Simulation summary

We ran r2SCAN+rVV10//rev-vdW-DF2 on the surface reaction Si3H8(a) → SiH3SiH2(a) + SiH3(a) on Si-terminated CoSi2(111) with Co preadsorbed at 5.4 atoms nm⁻² (surface cell area 1.12 nm²) (remark: the same calculation in rev-vdW-DF2 missed its lab check on clean surfaces' barriers; the program warned about an electronic state; the path may rise further; only an estimate, as no saddle converged) and found that its energy of the transition state relative to the gas-phase reactant is -2.81 eV.
We ran RPBE//rev-vdW-DF2 on N2H4* → 2 NH2* on PF3-precovered Ru(0001) (2.9 PF3/nm²) (surface cell area 1.02 nm²) and found that its activation barrier from the adsorbed reactant is 0.46 eV, its reverse activation barrier from the separately adsorbed products is 1.91 eV and its energy of the transition state less that on the clean surface, both relative to the gas is -0.05 eV.
We ran B3LYP-D4/C-PCM with 12 explicit outer waters on aqueous [Sc(C2H4NO2)2(H2O)3]⁺ (capped octahedral, singlet, ligand bound by 2 amine N and 2 carboxyl O; ligand, in any protonation state: glycinate) and found that its mean bond length from Sc to the ligand's carboxyl O is 2.119 Å, its mean bond length from Sc to the ligand's amine N is 2.333 Å, its mean bond length from Sc to water is 2.207 Å, its number of hydrogen bonds donated to the outer waters is 8 and its number of hydrogen bonds accepted from the outer waters is 5.
When a free-standing (101) slab of polar orthorhombic (Pca21) Hf0.5Zr0.5O2 with 8 cation layers (c as the polar axis, Hf and Zr alternating plane by plane, 1 O removed from each face of the 37 Å² slab cell with 2 Cl added for each one) is calculated with r2SCAN on r2SCAN+rVV10 geometries (remark: not checked against measurements), the energy of the crystal that it was cut from relative to the bulk monoclinic (P21/c) phase is 54.6 meV per cation.
We ran RPBE//rev-vdW-DF2 on Rh(CH2CHCH2)(CO)2* dissociation to Rh(CH2CHCH)(CO)2* + H* on H/Rh(211) with an initial coverage of 11.2 H atoms/nm² (surface cell area 1.07 nm²) (remark: the layer rearranges into a higher form than its reference, and a lower one may exist) and found that its activation barrier from the adsorbed reactant is 0.60 eV and its energy of the transition state relative to the gas-phase reactant is -0.52 eV.
We ran r2SCAN+rVV10 on one H atom on free-standing graphene with a divacancy (remark: barely checked against measurements) and found that its binding energy (at its deepest site, against the free atom, positive if bound) is 2.71 eV.
We ran LAK on r2SCAN geometries on an O atom (bonded to 3 In at 2.07 to 2.14 Å) in amorphous In-Ga-Zn oxide (In:Ga:Zn = 10:1:1) (defect-free, quenched sample 7) (remark: such values missed their lab check; a learned potential made the glass) and found that its quadrupole coupling C_Q of ¹⁷O is 4.04 MHz.
We ran r2SCAN meta-GGA on a defect pair of an interstitial hydrogen atom and silicon substituting for arsenic in cubic boron arsenide (space group F-43m, No. 216) (charge 0, Cs symmetry, local vibrational mode: the 7th highest of 9, in a phonon gap) (remark: its lab check passed, but had no case like this) and found that its isotope shift of the harmonic wavenumber (D in place of the defect's H) is -26.2 cm-1, its harmonic H/D wavenumber ratio (D in place of the defect's H) is 1.066, its isotope shift of the harmonic wavenumber (³⁰Si in place of ²⁸Si at the defect's Si) is -0.9 cm-1 and its isotope shift of the harmonic wavenumber (¹⁰B in place of ¹¹B at a B 1.22 Å from the defect's H) is 11.5 cm-1.
When the NO/GaN(10-10) adsorption system with a bare substrate (undissociated, 1.01 molecules/nm²) is calculated with rev-vdW-DF2//r2SCAN+rVV10 (remark: not checked against measurements), the adsorption energy (negative if bound) is -0.91 eV.
When the band of the Si-Si stretch of SiH3 bonded to Si (mixed with the Si-Si stretch of SiH2 bonded to two Si; motion of the slab's own bonds; one mode per cell) at the reacting site after the step Si2H6(g) → Si2H5* + H* (at two neighbouring top atoms (bare Si and bare Si)) on otherwise H-covered Si(111) (1.2 nm² cell) is calculated with DFT (PBEsol) (remark: the product may have lower forms), the mean length of the stretching bonds is 2.340 Å.
When migration of the nitrogen interstitial in cubic NiSi2 (nickel disilicide) (space group Fm-3m, No. 225) (NH3 and H2 partial pressures of 1 bar each, dilute-solution approximation, compound formation neglected) is calculated with PBEsol + harmonic transition-state theory on rescaled r2SCAN geometries and vibrations (remark: not checked against measurements), the log10 of the permeability in atoms/(m s) (100 °C) is -10.5, the log10 of the permeability in atoms/(m s) (400 °C) is 5.3 and the log10 of the permeability in atoms/(m s) (800 °C) is 12.6.
When a defect pair of silicon substituting for indium and a phosphorus antisite on the indium site in InP (indium phosphide) (ground-state configuration in each charge state) is calculated with HSE06 hybrid DFT (remark: the pair may not be bound), the transition level above the valence band top at a hydrostatic volume change of -1.5% (+3/+2) is 0.304 eV, the transition level above the valence band top at a hydrostatic volume change of +1.5% (+3/+2) is 0.296 eV, the transition level above the valence band top at -2% biaxial strain in the (001) plane in the most favourable orientation (+3/+2) is 0.235 eV, the transition level above the valence band top at +2% biaxial strain in the (001) plane in the most favourable orientation (+3/+2) is 0.130 eV, the transition level above the valence band top at -1% strain under uniaxial stress along [110] in the most favourable orientation (+3/+2) is 0.231 eV and the transition level above the valence band top at +1% strain under uniaxial stress along [110] in the most favourable orientation (+3/+2) is 0.212 eV.
We ran HSE06 on r2SCAN+rVV10 geometries on monoclinic P21/c Hf0.5Zr0.5O2 with 6.25% cation-site Sr doping and 3.12% of O sites vacant for charge compensation (Hf15Zr15Sr2O62 SQS supercell, one configuration, matched to the polar phase's (001) plane at +2% biaxial strain, own lowest-energy orientation) (remark: not checked against measurements) and found that its calculated band gap (counting any defect levels) is 5.28 eV.
We ran RPBE//rev-vdW-DF2 on the reaction HI* → H* + I* on Si-terminated tetragonal WSi2(112) precovered with 14.5 O per nm² (1.24 nm² cell) (remark: the layer has a lower arrangement that the search missed; the barrier may be too high, as the path starts above the reactants' lowest state; the surface itself rearranges; the layer rearranges into a higher form than its reference, and a lower one may exist; may include a further rebuilding of the surface; the clean surface's value is doubtful) and found that its energy of the transition state less that on the clean surface, both relative to the gas is 2.23 eV.
We ran rev-vdW-DF2 on PF3 adsorbed on Si-terminated IrSi(011) (axes b < a < c) precovered with 16.5 Si per nm² (1.57 nm² cell) and found that its net Bader charge on the adsorbate is -0.08 e, its work function change on adsorption is 0.21 eV and its highest harmonic wavenumber of the adsorbate is 799 cm-1.
When a neutral Sb atom on N's site in H-covered AlN(0001)-2×2 with N adatoms (1.00 nm² supercell) is calculated with r2SCAN+rVV10 (remark: includes a rearrangement of the surface), the change in the cell's outward dipole (with Sb in an adatom's place, from the slab with Sb in the sixth atomic layer) is -0.35 e Å, the change in the cell's outward dipole (with Sb in the second atomic layer, from the slab with Sb in the sixth atomic layer) is -0.55 e Å and the change in the cell's outward dipole (with Sb in the fourth atomic layer, from the slab with Sb in the sixth atomic layer) is -0.02 e Å.
We ran ωB97M-V/SMD//B3LYP-D4 on H3PO4-induced splitting of Ga(OH)2(H2O)-PH2 (GaP model cluster) at its Ga–P bond under aqueous conditions (2 additional explicit water molecules, 1 M etchant, pathway in which the metal first binds the incoming group) (remark: this method missed its lab check; includes the metal's uptake of water; the metal may hold too few waters) and found that its electronic energy of the product complex relative to the separated reactants is -89.2 kJ/mol.
When HF-induced splitting of Hf(OH)3-OHf(OH)3 (HfO2 model cluster) at its Hf–O bond under aqueous conditions (without additional explicit water molecules, etchant 1 mol L⁻¹, route in which the metal binds the incoming group first) is calculated with ωB97M-V/SMD//B3LYP-D4 (remark: this method missed its lab check; in ωB97M-V/SMD it lies below a neighboring minimum, so is no barrier from that side; includes the metal's uptake of water; the metal may hold too few waters; forms with a further bridge, which can be much lower, were left out), the Gibbs energy of the third transition state relative to the separated reactants (Hf-O breaks, 25 °C) is -22.7 kJ/mol.
We ran a mean-field microkinetic model on rev-vdW-DF2 (worse than guessing on published processes) on thermal ALD of ZrSi2 on Si-terminated ZrSi2(021) (axes c < a < b) from Zr(N(CH3)2)3Cp, then SiH3N(CH3)2 (doses: 10 Pa for 2 s then 100 Pa for 10 s, with 5 s purges) (remark: this model missed its lab check; the model has no sink for the precursor's carbon, so any that stays limits growth; no growth of ZrSi2, with solid ZrN favoured; that may be false, as this functional puts deposition too far uphill) and found that its net Si growth per cycle (100 °C) is 0.00 atoms/nm² and its net Zr growth per cycle (100 °C) is 0.00 atoms/nm².
When beryllium diffusion via vacancies in cubic Mo3Si (trimolybdenum silicide) (space group Pm-3n, No. 223) (substitutional on the Mo site, paired with V_Mo) is calculated with RPBE on r2SCAN geometries (remark: not checked against measurements), the solute-vacancy binding energy (positive if they attract) is 0.05 eV.
When a single Al adatom at a triangular-microfacet step edge (B step) on the (111) face of Au is calculated with r2SCAN+rVV10 (remark: this method missed its lab check on metal adatoms; one such structure, met by chance), the adsorption energy from the free atom, once it has entered or rearranged the surface is -4.599 eV.
When the reaction Me* + H* → CH4 (ligand's removal by adsorbed hydrogen; following CH4 → Me* + H*) on clean Pt(111) (1.07 nm² surface cell) is calculated with RPBE//r2SCAN+rVV10 (remark: not checked against measurements; its electronic state is in doubt), the reaction energy (to the separated products) is -0.34 eV, the reaction energy (to the adsorbed products, before desorption) is -0.19 eV and the desorption energy of the gaseous product is -0.15 eV.
When an O atom (bonded to 3 Ga at 1.82 to 2.01 Å) in am-Ga2O3 (melt-quench model no. 7, without defects) is calculated with r2SCAN with semicore states (remark: such values missed their lab check; a learned potential made the glass), the quadrupole coupling C_Q of ¹⁷O is 6.27 MHz.
When the aqueous cleavage of the Si-Ge bond of Si(SiH3)2(OH)-GeH3 (a cluster model of SiGe) by F⁻ (3 further explicit waters, etchant at 1 mol/L, associative path) is calculated with PBE0-D3(BJ)/SMD//B3LYP-D4 (remark: this method missed its lab check; the change with temperature is unreliable; a lower path may exist; ωB97M-V's barriers for Ge and SiGe are far above those from measured etch rates), the log10 of the Eyring rate per bond in s⁻¹ (80 °C, 1 mol/L of etchant) is 3.3.